Calculated properties

formula	space group	case	functional	remark	result	lab value
AgAlO2	Pna21	(010) surface, 3.4 Å film	PBEsol	-	electron affinity 4.5 eV	-
GeSc₂SeTe₃(100) slab	#44	11.6 Å film	LDA	-	calculated energy gap 0.6 eV	-
brannerite-type CdV2O6	C2/m	(010) surface, 7.1 Å film	PBEsol	-	ionization potential (IP) 7.0 eV	-
zirconium germanate(010) slab	#65	13.4 Å film	rigid-ion Morse (force field)	-	surface energy γ 2.1 J m⁻²	-
SnMgNa₂(101̄0) slab	#194	8.7 Å film	PBEsol	-	work function Φ 3.2 eV	-
GeBi₂Te₄	-	Br_Te center (3-fold site) in a sheet, 1 in 16	LDA	doubtful	net spin magnetic moment per cell 0.000 μB; maximum site-projected spin moment 0.000 μB	-
barium sulfite	#62	-	PBEsol	-	CBM effective mass 0.98 m_e	-
1T-germanium diiodide	-	two-dimensional structure, 2 layers	LDA	-	CBM effective mass 0.21 m_e	-
lithium fluoride(110) slab	-	4.3 Å film	r²SCAN	-	surface energy γ 1.0 J m⁻²	LiF (Fm-3m): surface energy = 0.34 J/m² (single crystal, solid-vapour)
ordered SbSn₀.₂₅Ge₁.₇₅	#3	-	PBEsol	-	density of states N(E) averaged over approximately E_F ± 0.4 eV 0.447 states/eV per atom	-
Al₂Li₃Pd₃	#25	Fe_Pd center (site 1 of 2), 1 in 12	PBE	-	lattice constant a 4.299 angstrom; b 5.687 angstrom; cell parameter along the c axis 4.684 angstrom; mean distance between the dopant and its 12 nearest neighbours 2.702 angstrom; volumetric strain based on volume per atom -0.395 %	-
Pd₂ScNa	#123	-	PBE	-	V/N 19 Å³/atom	-